DFT results

Task: estimate the r²SCAN result for a (010)-oriented surface of La3PtCu (C2/m, no. 12) (6.1 Å thick film).
Answer: density of electronic states g(E) within roughly 0.2 eV on either side of the Fermi level 1.036 states/eV per atom

Task: estimate the r²SCAN+SOC result for the point defect Sb_Rh[0] (site 2 of 3) in Sr2Rh4Sn3Sb (P-4m2, no. 115) (30 atoms per supercell, pure elements as reference) (remark: doubtful: it includes the strain energy of another functional's geometry).
Answer: defect formation energy 1.32 eV

Task: estimate the LDA result for Fe4Co8InGa3 (Pm-3m, no. 221).
Answer: net spin moment 1.24 μB/atom

Task: estimate the vdW-DF-C09 result for La2Ir5Ni5 (Pmmm).
Answer: density of electronic states g(E) within roughly 0.4 eV on either side of the Fermi level 0.963 states/eV per atom

Q: What does GGA-PBEsol give for W2Rh9Zn (P4/mmm, no. 123)?
A: The formation energy per atom is -0.26 eV/atom.

Q: What does r²SCAN give for a (001) film of Fe5Co6Al (about 12 Å thick ({110} on the underlying cubic axes), with Cu for the outermost Co)?
A: The density of electronic states g(E) within roughly 0.2 eV on either side of the Fermi level is 0.458 states/eV per atom, the spin polarization near the Fermi level is -33.03 % and the largest single-site spin moment (m_max) is 3.044 μB.

Task: estimate the GGA-PBEsol result for a film with its surfaces parallel to the (001) planes of Ba4PbAt4 (thickness: approx. 11 Å, indexing: ordered cell, substitution: I for outermost At).
Answer: average nearest-neighbor distance ⟨d_NN⟩ 3.421 Å, out-of-plane distance between the outermost atoms 8.468 Å and minimum distance d_min from a substitution site to any atom in the rest of the slab 3.393 Å

Task: estimate the r²SCAN result for TaNb2W6Al3 (Immm, no. 71).
Answer: aggregate shear-wave velocity V_S 1.937 km s⁻¹ and θ_D from elastic constants 258.8 K

Q: What does r²SCAN give for ZrTa2Ru4Ga (C2/m, no. 12)?
A: The volume is 15.5 Å3/atom.

Q: What does optB88-vdW give for a (11-20)-oriented surface of ZrTa2WC4 (R3m, no. 160) (6.3 Å thick film)?
A: The calculated E_gap is 0.00 eV.

Task: estimate the vdW-DF2 result for Fe substituting for Zn in rock-salt ZnO (Fm-3m) (1 in 16) (remark: doubtful: the moment doesn't fit the electron count, so bands are partly filled on this k-mesh).
Answer: total spin magnetic moment of the cell 4.143 μB and largest single-site spin moment (m_max) 3.588 μB

Task: estimate the HISS+SOC result for the (10-10) surface of Cs4BeP2 (R-3m) (5.2 Å film).
Answer: calculated minimum direct band gap 0.469 eV

Task: estimate the rVV10 result for the point defect v_S[0] (site 1 of 3) in Sn4S3Se2Te3 (P3m1, no. 156) (36 atoms per supercell, pure elements as reference) (remark: doubtful: a reported test of magnetic order or of stability may not show what is said of it).
Answer: defect formation energy 0.24 eV

Task: estimate the PBEsol+SOC result for GdIn (R-3m, no. 166).
Answer: density of electronic states g(E) within roughly 0.4 eV on either side of the Fermi level 1.801 states/eV per atom, largest single-site spin moment (m_max) 6.786 μB and magnitude of the largest atomic orbital magnetic moment 0.099 μB

Task: estimate the GGA-PBEsol result for Bi substituting for Sb (site 2 of 2) in In4Sb3Se (I-42m) (1 in 12).
Answer: substitutional energy 0.24 eV

Task: estimate the TM result for the point defect Ge_Al in Rb2NaAlH6 (Fm-3m, no. 225) (1-in-4 replacement) (remark: doubtful).
Answer: total spin magnetic moment of the cell 0.481 μB and largest single-site spin moment (m_max) 0.086 μB